First-principles data

a-InGaZnO4 at a low density of 4.75 g/cm³, Zn atom (bonded to 4 O; 3.58 Å from the defect) (the higher in shift of 2 such) at interstitial H (charge -1; as H on metal; nearest metals Ga at 1.7 Å, In at 2.0 Å, In at 2.4 Å, In at 3.2 Å and Ga at 3.4 Å) by r2SCAN (remark: not checked against measurements; a learned potential made the glass; usually not the lowest form at this charge; without the cell's charged background, about 0.2 eV higher per unit of positive charge; with the core hole its sign may differ) → initial-state Zn 1s core-level binding energy shift relative to the Zn average in the defect-free film 0.02 eV, initial-state Zn 1s core-level binding energy shift relative to the same atom in the defect-free structure -0.01 eV